Computed values

Crystal	System	Functional	Remark	Result
polar Pca2₁ phase of Hf<sub>0.5</sub>Zr<sub>0.5</sub>O<sub>2</sub> with 12.5 cat.% Ce	stress-free, one quasi-random Hf14Zr14Ce4O64 cell, single domain, axis 1 the long one and 3 along the polarization as counted from fluorite	DFT (LDA)	not checked against measurements	elastic constant C<sub>11</sub> 386 GPa; elastic constant C<sub>22</sub> 394 GPa; elastic constant C<sub>33</sub> 383 GPa; elastic constant C<sub>23</sub> 145 GPa; elastic constant C<sub>13</sub> 139 GPa; elastic constant C<sub>12</sub> 164 GPa
(B, Y)-codoped w-AlN with B on 12.5% and Y on 12.5% of cation sites	stress-free, one quasi-random Al36B6Y6N48 cell, single domain	r²SCAN+rVV10	not checked against measurements	elastic constant C<sub>11</sub> 295 GPa; elastic constant C<sub>12</sub> 130 GPa; elastic constant C<sub>13</sub> 121 GPa; elastic constant C<sub>33</sub> 277 GPa; elastic constant C<sub>44</sub> 88 GPa
polar orthorhombic (Pca21) ZrO<sub>2</sub> with N on 3.12% of the anion sites and compensating vacancies on 1.56% of the O sites	(111) film at -2% biaxial strain, Zr32O61N2 cell, single domain, axis 1 the long one and 3 along the polarization as counted from fluorite	r²SCAN+rVV10	not checked against measurements	elastic constant C<sub>11</sub> 414 GPa; elastic constant C<sub>22</sub> 405 GPa; elastic constant C<sub>33</sub> 395 GPa; elastic constant C<sub>23</sub> 142 GPa; elastic constant C<sub>13</sub> 136 GPa; elastic constant C<sub>12</sub> 176 GPa
polar Pca2₁ Hf<sub>0.5</sub>Zr<sub>0.5</sub>O<sub>2</sub> containing Ca on 6.25% of cation sites together with compensating O-site vacancies on 3.12% of O sites	(111) film at +2% biaxial strain, one quasi-random Hf15Zr15Ca2O62 cell, single domain, axis 1 the long one and 3 along the polarization as counted from fluorite	DFT-r2SCAN	not checked against measurements	elastic constant C<sub>11</sub> 258 GPa; elastic constant C<sub>22</sub> 355 GPa; elastic constant C<sub>33</sub> 363 GPa; elastic constant C<sub>23</sub> 113 GPa; elastic constant C<sub>13</sub> 75 GPa; elastic constant C<sub>12</sub> 98 GPa
wurtzite GaN with B on 4.17% of the cation sites	(0001) film at -1% biaxial strain, one quasi-random Ga46B2N48 cell, single domain	DFT (LDA)	not checked against measurements	elastic constant C<sub>11</sub> 394 GPa; elastic constant C<sub>12</sub> 156 GPa; elastic constant C<sub>13</sub> 107 GPa; elastic constant C<sub>33</sub> 442 GPa; elastic constant C<sub>44</sub> 98 GPa
wz-GaN with a cation-site Sc concentration of 50%	stress-free, one quasi-random Ga24Sc24N48 cell, single domain	DFT-PBEsol	not checked against measurements	elastic constant C<sub>11</sub> 255 GPa; elastic constant C<sub>12</sub> 146 GPa; elastic constant C<sub>13</sub> 126 GPa; elastic constant C<sub>33</sub> 140 GPa; elastic constant C<sub>44</sub> 78 GPa
wurtzite ZnO with Mg on 16.7% of the cation sites	(0001) film at -1% biaxial strain, one quasi-random Zn40Mg8O48 cell, single domain	DFT-PBEsol	not checked against measurements	elastic constant C<sub>11</sub> 202 GPa; elastic constant C<sub>12</sub> 124 GPa; elastic constant C<sub>13</sub> 110 GPa; elastic constant C<sub>33</sub> 224 GPa; elastic constant C<sub>44</sub> 36 GPa
polar orthorhombic (Pca21) Hf0.5Zr0.5O2 with Sr on 6.25% of the cation sites and compensating vacancies on 3.12% of the O sites	(001) film at -2% biaxial strain, one quasi-random Hf15Zr15Sr2O62 cell, single domain, axis 1 the long one and 3 along the polarization as counted from fluorite	DFT-PBEsol	not checked against measurements	elastic constant C<sub>11</sub> 388 GPa; elastic constant C<sub>22</sub> 331 GPa; elastic constant C<sub>33</sub> 367 GPa; elastic constant C<sub>23</sub> 129 GPa; elastic constant C<sub>13</sub> 134 GPa; elastic constant C<sub>12</sub> 173 GPa